Within r²SCAN, Zn<sub>9</sub>Ir<sub>2</sub>La<sub>3</sub> [Immm, no. 71] is found to have an interband part of Im ε(ω) at a photon energy of 3 eV of 12 and an interband part of Im ε(ω) at a photon energy of 5 eV of 7.5. Mn2AlC [R3m] was studied in r²SCAN, where its interband part of Im ε(ω) at a photon energy of 0.5 eV equals 38, its interband part of Im ε(ω) at a photon energy of 0.75 eV equals 33, its interband part of Im ε(ω) at a photon energy of 1 eV equals 32, its interband part of Im ε(ω) at a photon energy of 1.25 eV equals 24, its interband part of Im ε(ω) at a photon energy of 1.5 eV equals 19 and its interband part of Im ε(ω) at a photon energy of 2 eV equals 26.